Computed values

crystal	symmetry	method	hull distance [meV per atom]	cohesive energy [eV per atom]	density [g cm⁻³]
Sc3GaO6	Cmc21, orthorhombic	DFT (r2SCAN)	61	6.55	4.52